According to ωB97X-D3(BJ), the gas-phase protolysis Pt(MeCp)(CH3)3 + CH3C(O)OH → Pt(CH3C(O)O)(MeCp)(CH3)2 + CH4 has a Pt-O distance (new bond in the first product) of 2.04 Å, a Pt-O Mayer bond order (new bond in the first product) of 0.65, a Hirshfeld charge on the Pt in the first product of 0.55 e, a H-C distance (new bond in the second product) of 1.10 Å and a H-C Mayer bond order (new bond in the second product) of 1.00.